At the optB88-vdW on rev-vdW-DF2 geometries level, an ordered monolayer of the sulfonic acid C8H18O3S (R-SO3H → RSO3* + ½ H2, R = octyl) on uncoated NiAl(110) substrate (3.46 molecules per nm², 2 per cell) (remark: not checked against measurements; noisy by about 0.05 eV) shows a work function of the uncoated surface of 4.89 eV.

According to BEEF-vdW on rev-vdW-DF2 geometries, an ordered monolayer of the alkyne C12H5F17 (R-C≡CH → RCC* + ½ H2, R = 1H,1H,2H,2H-perfluorodecyl) on clean iridium (111) surface (2.24 molecules per nm², 1 per cell) (remark: not checked against measurements) has a work function of the uncoated surface of 5.72 eV.

According to optB88-vdW on rev-vdW-DF2 geometries, an ordered monolayer of the phosphonic acid C12H27O3P (R-PO(OH)2 → RPO3H* + ½ H2, R = dodecyl) on bare Pd(111) (5.09 molecules per nm², 1 per cell) (remark: not checked against measurements; r2SCAN+rVV10's magnetism here may be an artefact; noisy by about 0.05 eV) has a work function of the uncoated surface of 5.59 eV.

At the r²SCAN+rVV10 on rev-vdW-DF2 geometries level, an ordered monolayer of the thiol C8H18S (R-SH → RS* + ½ H2, R = octyl) on bare Cu(110) (4.46 molecules per nm², 2 per cell) (remark: not checked against measurements) shows a work function of the uncoated surface of 4.55 eV.

At the r²SCAN+rVV10 on rev-vdW-DF2 geometries level, an ordered monolayer of the carboxylic acid C7H5F9O2 (R-COOH → RCOO* + ½ H2, R = 1H,1H,2H,2H-perfluorohexyl) on bare Al(111) (3.63 molecules per nm², 1 per cell) (remark: not checked against measurements) shows a work function of the uncoated surface of 4.17 eV.

At the BEEF-vdW on rev-vdW-DF2 geometries level, an ordered monolayer of the carboxylic acid C9H18O2 (R-COOH → RCOO* + ½ H2, R = octyl) on unpassivated θ-TaN(0001), Ta-terminated (5.38 molecules per nm², 2 per cell) (remark: not checked against measurements) shows a work function of the uncoated surface of 5.25 eV.

At the optB88-vdW on rev-vdW-DF2 geometries level, an ordered monolayer of the alkyne C14H26 (R-C≡CH → RCC* + ½ H2, R = dodecyl) on clean platinum (111) surface (5 molecules per nm², 1 per cell) (remark: not checked against measurements; noisy by about 0.05 eV) shows a work function of the uncoated surface of 5.99 eV.

According to optB88-vdW on rev-vdW-DF2 geometries, an ordered monolayer of the carboxylic acid C9H18O2 (R-COOH → RCOO* + ½ H2, R = octyl) on bare Re(0001) (5.08 molecules per nm², 1 per cell) (remark: not checked against measurements; noisy by about 0.05 eV) has a work function of the uncoated surface of 5.25 eV.

At the BEEF-vdW on rev-vdW-DF2 geometries level, an ordered monolayer of the carboxylic acid C12H22O2 (R-COOH → RCOO* + ½ H2, R = undec-10-enyl) on clean tantalum (110) surface (5.21 molecules per nm², 2 per cell) (remark: not checked against measurements) shows a work function of the uncoated surface of 5.01 eV.

According to r²SCAN+rVV10 on rev-vdW-DF2 geometries, an ordered monolayer of the carboxylic acid C12H22O2 (R-COOH → RCOO* + ½ H2, R = undec-10-enyl) on clean tungsten (110) surface (4.72 molecules per nm², 1 per cell) (remark: not checked against measurements) has a work function of the uncoated surface of 5.02 eV.

According to rev-vdW-DF2, an ordered monolayer of the amine C8H19N (R-NH2 → RNH2*, R = octyl) on uncoated RuO2(110) substrate (2.55 molecules per nm², 1 per cell) (remark: not checked against measurements; r2SCAN+rVV10's magnetism here may be an artefact) has a work function of the uncoated surface of 5.68 eV.

According to optB88-vdW on rev-vdW-DF2 geometries, an ordered monolayer of the phosphonic acid C4H11O3P (R-PO(OH)2 → RPO3H* + ½ H2, R = butyl) on uncoated TiC(100) substrate (4.29 molecules per nm², 2 per cell) (remark: not checked against measurements; noisy by about 0.05 eV) has a work function of the uncoated surface of 4.70 eV.

According to optB88-vdW on rev-vdW-DF2 geometries, an ordered monolayer of the phosphonic acid C10H6F17O3P (R-PO(OH)2 → RPO3* + H2, R = 1H,1H,2H,2H-perfluorodecyl) on clean rhodium (111) surface (2.3 molecules per nm², 1 per cell) (remark: not checked against measurements; noisy by about 0.05 eV) has a work function of the uncoated surface of 5.47 eV.

According to BEEF-vdW on rev-vdW-DF2 geometries, an ordered monolayer of the thiol C4H10S (R-SH → RS* + ½ H2, R = butyl) on bare β-Mo2N(001) (3.69 molecules per nm², 2 per cell) (remark: not checked against measurements; r2SCAN+rVV10's magnetism here may be an artefact) has a work function of the uncoated surface of 4.06 eV.

According to optB88-vdW on rev-vdW-DF2 geometries, an ordered monolayer of the thiol C18H38S (R-SH → RS* + ½ H2, R = octadecyl) on bare Ni(111) (3.85 molecules per nm², 1 per cell) (remark: not checked against measurements; noisy by about 0.05 eV) has a work function of the uncoated surface of 5.40 eV.

At the optB88-vdW on rev-vdW-DF2 geometries level, an ordered monolayer of the carboxylic acid C13H23F3O2 (R-COOH → RCOO* + ½ H2, R = 12,12,12-trifluorododecyl) on clean silver (111) surface (4.63 molecules per nm², 1 per cell) (remark: not checked against measurements; noisy by about 0.05 eV) shows a work function of the uncoated surface of 4.80 eV.

At the optB88-vdW on rev-vdW-DF2 geometries level, an ordered monolayer of the thiol C11H24OS (R-SH → RS* + ½ H2, R = 11-hydroxyundecyl) on bare Au(111) (4.58 molecules per nm², 1 per cell) (remark: not checked against measurements; noisy by about 0.05 eV; without the herringbone reconstruction) shows a work function of the uncoated surface of 5.46 eV.

According to optB88-vdW on rev-vdW-DF2 geometries, an ordered monolayer of the amine C10H6F17N (R-NH2 → RNH2*, R = 1H,1H,2H,2H-perfluorodecyl) on bare RuAl(110) (2.28 molecules per nm², 2 per cell) (remark: not checked against measurements; r2SCAN+rVV10's magnetism here may be an artefact; noisy by about 0.05 eV) has a work function of the uncoated surface of 4.93 eV.

According to BEEF-vdW on rev-vdW-DF2 geometries, an ordered monolayer of the amine C8H19N (R-NH2 → RNH2*, R = octyl) on bare CoSi2(111), ending in a Si-Co-Si trilayer (5.47 molecules per nm², 2 per cell) (remark: not checked against measurements) has a work function of the uncoated surface of 5.36 eV.

At the rev-vdW-DF2 level, an ordered monolayer of the carboxylic acid C12H22O2 (R-COOH → RCOO* + ½ H2, R = undec-10-enyl) on clean molybdenum (110) surface (4.09 molecules per nm², 2 per cell) (remark: not checked against measurements) shows a work function of the uncoated surface of 4.84 eV.

According to r²SCAN+rVV10 on rev-vdW-DF2 geometries, an ordered monolayer of the carboxylic acid C19H38O2 (R-COOH → RCOO* + ½ H2, R = octadecyl) on bare WC(0001), ending in W (4.55 molecules per nm², 1 per cell) (remark: not checked against measurements) has a work function of the uncoated surface of 5.15 eV.